DFT results

HSE06 run on monoclinic OsSiSe (space group P21/c) finished: computed band gap = 1.34 eV
r2SCAN run on trigonal CaMg5N4 (space group P-3m1) finished: computed band gap = 2.49 eV
r2SCAN+U+rVV10 run on cubic Co3O4 finished: computed band gap = 2.37 eV
r2SCAN+U run on monoclinic MgV2O6 (space group C2) finished: computed band gap = 3.56 eV
r2SCANh run on tetragonal BaC2 (space group I4/mmm) finished: computed band gap = 2.67 eV
HSE06 run on Bi4Te2O9Br2 (space group P4mm) finished: computed band gap = 3.02 eV
r2SCAN run on wurtzite-derived Mg2SbN3 finished: computed band gap = 1.98 eV
HSE06 run on monoclinic Ca3Al2P4 (space group C2/c) finished: computed band gap = 1.93 eV